Computed values

Calculations on BaSnB12 (Fm-3m) with r2SCAN meta-GGA yield a B–B nearest-neighbor distance of 1.73 Å, a closest Ba–B contact distance of 3.11 Å and a closest Sn–B contact distance of 3.11 Å. With r2SCAN meta-GGA, we obtain for Cs2ZrAs2O6 (P-3m1) a closest As–O contact distance of 1.78 Å, a closest Zr–O contact distance of 2.14 Å and a closest Cs–O contact distance of 3.26 Å.